We ran r²SCAN on Ba4LaNi3O12 in R-3m and found that its ΔH_f is -2.17 eV per atom.
We ran r²SCAN on Zn₃WO₅ (zinc tungsten oxide) in P1, triclinic and found that its ΔH_f is -1.74 eV per atom.
We ran r²SCAN on Nb₃N (niobium nitride) in Pnma, orthorhombic and found that its ΔH_f is -0.71 eV per atom.
When InO₅SiTb in Pbca, orthorhombic is calculated with r²SCAN, the ΔH_f is -2.97 eV per atom.
We ran r2SCAN+rVV10 on BaAuP (barium gold phosphide) in P6₃/mmc, hexagonal and found that its ΔH_f is -1.04 eV per atom.
We ran r2SCAN+rVV10 on IrV2O7 in P-1 and found that its ΔH_f is -1.95 eV per atom.
We ran r²SCAN on Ge₃N₄Y₂ in Imm2, orthorhombic and found that its ΔH_f is -0.59 eV per atom.
We ran r²SCAN on SrZnTe₂ (strontium zinc telluride) in Cc, monoclinic and found that its ΔH_f is -1.27 eV per atom.
We ran r²SCAN on YCu₃O₃ (yttrium copper oxide) in Im-3, cubic and found that its ΔH_f is -1.62 eV per atom.
We ran r2SCAN+rVV10 on FeN₆P₃ in P4₂/nmc, tetragonal and found that its ΔH_f is -0.43 eV per atom.
We ran r2SCAN+rVV10 on V2O5 in P2 (no spin) and found that its ΔH_f is -2.46 eV per atom. Measurements on V2O5 (Pmmn) find a formation enthalpy of -373 kcal/mol (298 K).
We ran r²SCAN on W₅Ge₄ (tungsten germanide) in P2₁/m, monoclinic (spin-paired calculation) and found that its ΔH_f is 0.11 eV per atom.
When BaPbGa₂O₅ (barium lead gallium oxide) in Imma, orthorhombic (spin-paired calculation) is calculated with r2SCAN+U, the ΔH_f is -2.21 eV per atom.
When B₃BeN₄ in P-43m, cubic is calculated with r²SCAN, the ΔH_f is -1.01 eV per atom.
We ran r²SCAN on As₃SiTi₄ in P-6m2, hexagonal and found that its ΔH_f is -0.90 eV per atom.
When Fe2Co2Ge in R-3m is calculated with r²SCAN, the ΔH_f is -0.13 eV per atom.
When Ba3Ca2O5 in P1 is calculated with r²SCAN, the ΔH_f is -2.89 eV per atom.
When Co2Ni in Pnma is calculated with PBEsol, the ΔH_f is -0.02 eV per atom.
When IrO(NO3)2 in C2/c is calculated with r2SCAN+rVV10, the ΔH_f is -0.37 eV per atom.
When S₅Te₂ in P2/c, monoclinic is calculated with r2SCAN+rVV10, the ΔH_f is 0.05 eV per atom.
We ran r²SCAN on CsLiMgH₄ (cesium lithium magnesium hydride) in R3m, rhombohedral and found that its ΔH_f is -0.34 eV per atom.
When OsNbO₄ (osmium niobium oxide) in C2/m, monoclinic is calculated with r²SCAN, the ΔH_f is -1.90 eV per atom.
We ran r2SCAN+rVV10 on MgNb₂N₄ (magnesium niobium nitride) in P3, trigonal and found that its ΔH_f is -1.17 eV per atom.
We ran r²SCAN on AgGeLiO₂ in Cm, monoclinic and found that its ΔH_f is -1.50 eV per atom.
We ran r²SCAN on Li₂BeC₃ (lithium beryllium carbide) in Pmma, orthorhombic and found that its ΔH_f is 0.05 eV per atom.
We ran r²SCAN on NbNiSi (niobium nickel silicide) in Pnma, orthorhombic and found that its ΔH_f is -0.76 eV per atom.
We ran r²SCAN on Nb₅Co₄Ge (niobium cobalt germanide) in C2/m, monoclinic and found that its ΔH_f is -0.19 eV per atom.
We ran r²SCAN on In2N in R3m (no spin) and found that its ΔH_f is -0.01 eV per atom.
When MgPo in Fm-3m, cubic is calculated with r2SCAN+rVV10, the ΔH_f is -0.70 eV per atom.
When Co4AsO7 in F-43m is calculated with r2SCAN+U, the ΔH_f is -1.13 eV per atom.
When Bi₆Po₂Se₃Te₄ in C2/m, monoclinic is calculated with r2SCAN+D4, the ΔH_f is -0.33 eV per atom.
We ran r²SCAN on intermetallic Rh₂PtSn in Pmmn, orthorhombic and found that its ΔH_f is -0.28 eV per atom.